According to r2SCAN meta-GGA, MoAlB4 (Immm) has a density of states at the Fermi energy of 0.27 per eV per atom.
According to r2SCAN meta-GGA, Sc6MnCu5 (Immm) has a B0 of 89 GPa.